| Crystal | Space group | System | Method | Remark | Magnetization M [μB/atom] | experiment |
|---|---|---|---|---|---|---|
| Ba2CaRuO6 | I4/m, tetragonal | - | PBEsol+SOC | not the ground state | 0.19 | - |
| V3Hg | Pm-3n, cubic | - | r2SCAN meta-GGA | - | 0.66 | - |
| Y2TiIn2 | Immm, orthorhombic | fixed Y2ScIn2 cell | TM | - | 0.37 | - |
| hexagonal MnCoGe | - | - | DFT-LDA | - | 1.03 | saturation moment per atom 0.92 μB (Ni2In type) |
| LiPr2S3H | Immm, orthorhombic | - | HSE06 hybrid DFT | - | 0.57 | - |
| VPt2S5Se | P3m1, trigonal | - | TM | - | 0.12 | - |
| CoCu4 | C2/m, monoclinic | - | DFT (PBEsol) | - | 0.30 | - |
| YMn2Ga2C | P4/mmm, tetragonal | under uniaxial strain of -3% in the [100] direction, other dimensions fixed | DFT (PBEsol) | - | 0.27 | - |
| FrMnCl3 | P63/mmc, hexagonal | - | optB86b-vdW+U | not the ground state | 1.00 | - |
| FeGa2O4 | P-3m1 | - | vdW-DF2 | - | 0.60 | - |
| K2InCoO4 | Cm, monoclinic | - | LDA+U | - | 0.00 | - |
| VFeCoGa | F-43m, cubic | - | r2SCAN meta-GGA | doubtful | 0.27 | - |
| Ti4WCo5 | P4/mmm | - | r2SCAN meta-GGA | doubtful | 0.51 | - |
| AuNiO2 | P63/mmc | on the lattice of AuRhO2 | PBEsol+SOC | - | 0.24 | - |
| MnFeZn4 | P4/mmm, tetragonal | - | r2SCAN meta-GGA | - | 1.08 | - |
| Rh2Co3 | I4/mmm, tetragonal | - | DFT (PBEsol) | - | 1.03 | - |
| Ti3Cu4 | I4/mmm, tetragonal | +2% isotropic strain within the (001) plane | r²SCAN+D3(BJ)-ATM | - | 0.06 | - |
| HfFeS2 | P-31m, trigonal | - | DFT-LDA | not the ground state | 0.59 | - |
| Ti5MoN6 | P-62m | - | r2SCAN meta-GGA | - | 0.28 | - |
| MoHgInF6 | P312, trigonal | - | HISS | - | 0.11 | - |
| Co2Al2PbSi | Imma, orthorhombic | - | GAM | - | 0.17 | - |
| Ca2VO3 | Immm, orthorhombic | - | HLE16 | - | 0.00 | - |
| MnAg2AuS4 | I-42m | - | DFT-LDA | - | 0.25 | - |
| ScTiMn4 | F-43m, cubic | -3% isotropic strain within the (111) plane | WC | - | 0.24 | - |
| BaGd2O3 | P-3m1 | - | AM05+U+SOC | not the ground state | 2.35 | - |
| AgCu2GaO4 | I-42m | - | HISS | - | 0.25 | - |
| Mn4Al3Si | P4/mmm, tetragonal | - | DFT-LDA | - | 0.70 | - |
| NaNiO2 | P21/c, monoclinic | - | r2SCAN meta-GGA | - | 0.25 | - |
| Ti3AuRh2 | P4/mmm, tetragonal | - | DFT-LDA | - | 0.00 | - |
| GdCo2Ge2 | I4/mmm, tetragonal | - | LDA+U | not the ground state | 1.44 | - |
| MnNiIrSn | Pmmm, orthorhombic | - | DFT-LDA | - | 0.97 | - |
| MnGeO3 | Pmma, orthorhombic | - | DFT-LDA | not the ground state | 0.96 | - |